Task: estimate the HSE06 hybrid DFT result for a (110)-oriented surface of Mg-Ag-Zn compound MgAg2Zn (Fm-3m) (6.8-Å-thick slab) (remark: doubtful: it includes the strain energy of another functional's geometry).
Answer: surface energy per unit area 0.88 J m⁻²

Task: estimate the DFT (PBEsol) result for the (101) surface of Sc3Ir2Ni (P4/mmm) (9.0 Å film).
Answer: surface energy per unit area 2.22 J m⁻²

Q: What does SevenNet-0 (machine-learned potential) give for a (001)-oriented surface of scandium zirconium nitride Sc2Zr2N3 (C2/m) (16.3-Å-thick slab)?
A: The surface energy per unit area is 1.17 J m⁻².

Task: estimate the PET-OMAD-S (machine-learned potential) result for a (100)-oriented surface of potassium sodium vanadium selenide KNa2VSe4 (I-42m) (11.2-Å-thick slab).
Answer: surface energy per unit area 0.20 J m⁻²

Task: estimate the LAK result for the (10-10) surface of CsMgBr3 (P63/mmc) (13.1 Å film) (remark: doubtful: it includes the strain energy of another functional's geometry).
Answer: surface energy per unit area 0.14 J m⁻²

Q: What does TM give for a (101)-oriented surface of Ba-Ir-Sn compound BaIr2Sn2 (I4/mmm) (8.3-Å-thick slab) (remark: doubtful: it includes the strain energy of another functional's geometry)?
A: The surface energy per unit area is 1.14 J m⁻².

Task: estimate the r2SCAN meta-GGA result for the (11-20) surface of Hf4GaSnN2 (P-6m2) (6.4 Å film).
Answer: surface energy per unit area 1.73 J m⁻²

Task: estimate the AM05 result for the (010) surface of SrMgAgAl2 (Imm2) (4.5 Å film) (remark: doubtful: it includes the strain energy of another functional's geometry).
Answer: surface energy per unit area 0.94 J m⁻²

Task: estimate the DFT (PBEsol) result for a (11-20)-oriented surface of Y-Hf-Pt-Ga compound YHfPt4Ga2 (P-6m2) (10.7-Å-thick slab).
Answer: surface energy per unit area 1.69 J m⁻²

Task: estimate the SevenNet-0 (machine-learned potential) result for a (100)-oriented surface of ruthenium palladium oxide RuPdO4 (Cmmm) (9.5-Å-thick slab).
Answer: surface energy per unit area 1.18 J m⁻²

Task: estimate the vdW-DF2 result for the (100) surface of HfMoN2 (Pnma) (13.6 Å film) (remark: doubtful: it includes the strain energy of another functional's geometry).
Answer: surface energy per unit area 2.56 J m⁻²

Q: What does PET-OMAD-S+D3(BJ) (machine-learned potential) give for the (100) surface of Cs2PdHgCl6 (I4/mmm) (11.1 Å film)?
A: The surface energy per unit area is 0.35 J m⁻².

Task: estimate the DFT-LDA result for the (100) surface of ZrMn2B2 (I4/mmm) (11.8 Å film) (remark: doubtful: it includes the strain energy of another functional's geometry).
Answer: surface energy per unit area 3.66 J m⁻²

Q: What does DFT (PBEsol) give for a (100)-oriented surface of magnesium carbide MgC2 (P42/mnm) (3.9-Å-thick slab)?
A: The surface energy per unit area is 1.10 J m⁻².

Task: estimate the HSE06 hybrid DFT result for the (110) surface of MgPd5Al4 (P4/mmm) (8.6 Å film) (remark: doubtful: it includes the strain energy of another functional's geometry).
Answer: surface energy per unit area 1.31 J m⁻²

Q: What does vdW-DF-cx give for a (010)-oriented surface of La3NPBi (P21/m) (6.5-Å-thick slab) (remark: doubtful: it includes the strain energy of another functional's geometry)?
A: The surface energy per unit area is 1.14 J m⁻².

Task: estimate the HSE06 hybrid DFT result for the (110) surface of IrRh4 (I4/m) (12.7 Å film) (remark: doubtful: it includes the strain energy of another functional's geometry).
Answer: surface energy per unit area 2.83 J m⁻²

Task: estimate the PET-OMAD-S (machine-learned potential) result for a (110)-oriented surface of Ba-La-Zn compound BaLa2Zn3 (P4/mmm) (10.7-Å-thick slab).
Answer: surface energy per unit area 0.58 J m⁻²

Task: estimate the DFT (PBEsol) result for a (110)-oriented surface of Zr-Cr-Zn compound Zr4CrZn3 (P4/mmm) (11.6-Å-thick slab).
Answer: surface energy per unit area 1.88 J m⁻²

Task: estimate the r2SCAN meta-GGA result for a (110)-oriented surface of Hf-Au-In compound HfAuIn (I4/mmm) (4.8-Å-thick slab).
Answer: surface energy per unit area 1.21 J m⁻²

Q: What does DFT (PBEsol) give for a (11-20)-oriented surface of KInSbH (R3m) (6.8-Å-thick slab)?
A: The surface energy per unit area is 0.43 J m⁻².

Task: estimate the DFT (PBEsol) result for a (100)-oriented surface of Ba-Au-Sn compound BaAuSn (Imm2) (4.9-Å-thick slab).
Answer: surface energy per unit area 0.69 J m⁻²

Q: What does BEEF-vdW give for a (110)-oriented surface of Ti-Co-Ag compound Ti4Co5Ag (P4/mmm) (8.4-Å-thick slab) (remark: doubtful: it includes the strain energy of another functional's geometry)?
A: The surface energy per unit area is 1.86 J m⁻².

Task: estimate the r2SCAN+D3(BJ)-ATM result for a (11-20)-oriented surface of sodium lithium strontium phosphide Na2Li2SrP2 (R-3m) (11.1-Å-thick slab).
Answer: surface energy per unit area 0.86 J m⁻²